Computed values

Pt₃Rh₄Se₁₃ (P1) / r²SCAN+rVV10 / total magnetic moment per atom 0.00 Bohr magnetons per atom
Cs₂CuNbTe₄ (Fddd) / r²SCANh / theoretical min. direct gap 1.90 eV / bandgap calculated with spin–orbit coupling (SOC) 1.48 eV / crystal density 4.76 g/cc / energy relative to the most stable decomposition products 3 meV per atom